dissociation of adsorbed cyclo[C(CH₂CH₃)CHCH(O)CHCHCH] into cyclo[C(CHCH₃)CHCH(O)CHCHCH]* and H* on Mo(111); r2SCAN+rVV10//rev-vdW-DF2 (remark: the same calculation in rev-vdW-DF2 missed its lab check); activation barrier relative to the adsorbed reactant 0.26 eV
Si(CH₃)₂(OC(CF₃)(CHC(CF₃)(O)))* dissociation to CH₃* + Si(CH₃)(OC(CF₃)(CHC(CF₃)(O)))* on the (0001) facet of ruthenium; rev-vdW-DF2 (remark: this method missed its lab check); activation barrier relative to the adsorbed reactant 0.27 eV